crystal, case, theory, remark, d(Hf–O) between the attacked and leaving atoms [Å], distance from the molecule-derived O to the attacked Hf site [Å], distance between the O of the molecule and the transferred H [Å], O(leaving)–H(transferred) distance [Å]
HfSiO₄ in non-crystalline form, "reaction Hf-O + CH3OH → Hf-OCH3 + H-O of one molecule with one Hf-O bond, d(Hf–O) = 2.11 Å, chosen as typical, attacked HfO_6 site, leaving O coordinated by 1 Si and 2 Hf (92°, 135° to the bond), molecule beside the bond, unreacted", r²SCAN+rVV10, a learned potential made the glass, 2.08, 2.21, 0.98, 2.79